Task: estimate the DD-r²SCANH result for Mg2ScAl3O8 in #166.
Answer: computed E_gap 7.98 eV

Task: estimate the MVS result for LuAu2GaS4 in #82.
Answer: computed E_gap 1.67 eV